DFT results

| formula | symmetry | functional | theoretical band gap [eV] |
|---|---|---|---|
| Ag<sub>3</sub>(HSeO<sub>4</sub>)(SeO<sub>4</sub>) | P1 | HSE06 | 2.6 |
| RhVS4 | P1 | r2SCAN+rVV10 | 0.0 |